DFT results

Sc$_2$Al$_3$Ge$_2$ in C2/m
functional: DFT-r2SCAN
V/N: 17.6 Å³ per atom

Hf2PdAu3 in P4mm, Ti substituting for Hf (next to 9 Au and 1 Pd), 1 in 8
functional: DFT-r2SCAN
a: 3.508 angstrom
unit-cell edge length c: 8.649 angstrom
average distance from the impurity site to the 10 nearest atoms: 2.849 angstrom
atomic volume change ΔΩ/Ω$_0$: -1.026 %